DFT results

compound	system	method	remark	electric quadrupole coupling constant C_Q of the O-17 nucleus [MHz]	EFG tensor asymmetry
amorphous In-Ga-Zn oxide (In:Ga:Zn = 1:3:6)	O atom (bonded to 1 In and 2 Ga; 3.49 Å from the defect) at an O vacancy with one H 2.4 Å away (charge -1; as H on metal; the missing O was bonded to 2 In, 1 Ga and 1 Zn; the metals nearest to the vacant site are In at 1.7 Å, Ga at 1.9 Å, Zn at 2.3 Å, In at 2.6 Å and Zn at 3.4 Å)	r2SCAN meta-GGA	such values missed their lab check; a learned potential made the glass; it may ionize in a larger cell; metals trap two of the electrons, and in HSE06 such forms are almost never as stable as charge +1	4.42	0.71